* Ge2O≡Si• center near the interface of HfO2/SiO2 with Si0.75Ge0.25(001) coherently strained to Si, 0.4 Å into the Si0.75Ge0.25 from interface 4, the lower (001) face of Si0.75Ge0.25 against SiO2, total charge 0, reaction: Si• + NH3 → Si-NH2 + H: HISS (remark: one path at one site in one model; the bonds that change differ from those named; the released atom ends up bonded, not free; a doubtful saddle; no saddle lies above both ends; not checked against measurements) transition-state energy relative to the isolated neutral dangling bond and gas-phase NH3 0.26 eV
* a Si dangling bond (backed by three O) near the interface of SiO2 on the polar faces of 4H-SiC, 4.6 Å into the amorphous SiO2 from interface 1, the Si face, (0001), of 4H-SiC against SiO2, total charge 0, reaction: Si• + NH3 → Si-NH2 + H: RPBE (remark: one path at one site in one model; the bonds that change differ from those named; not checked against measurements) transition-state energy relative to the isolated neutral dangling bond and gas-phase NH3 0.94 eV, energy change from the isolated neutral dangling bond and gaseous NH3 to the final state 0.63 eV
* Si dangling bond back-bonded to three O atoms near the interface of SiO2 on Si0.75Ge0.25(110) strained to Si, 4.3 Å into the amorphous SiO2 from interface 2, total charge 0, reaction: Si• + NH3 → Si-NH2 + H: HISS (remark: one path at one site in one model; the bonds that change differ from those named; an end point may not be fully relaxed; not checked against measurements) transition-state energy relative to the isolated neutral dangling bond and gas-phase NH3 0.43 eV
* threefold-coordinated Ge atom with one dangling bond and three O neighbours, near the interface between GeO2 and Ge(001), 3.7 Å into the amorphous GeO2 from interface 2, total charge 0, reaction: Ge• + NH3 → Ge-NH2 + H: HISS (remark: one path at one site in one model; the bonds that change differ from those named; an end point may not be fully relaxed; not checked against measurements) transition-state energy relative to the isolated neutral dangling bond and gas-phase NH3 1.32 eV